First-principles data

formula	symmetry	system	method	result
Cr3O8Te	Pm, No. 6	-	PBEsol	net spin moment 0.50 μB per atom
Bi2Cu2MgO8Sr2	I4/mmm, No. 139	at 4.5 GPa	PBE+D3(BJ)	cell length a 3.660 Å; lattice parameter c 29.65 Å; mass per unit volume 7.295 g/cc; mean NN distance 2.128 Å; minimum first-shell distance around Cu 1.830 Å; longest Cu bond length in the first coordination shell 1.830 Å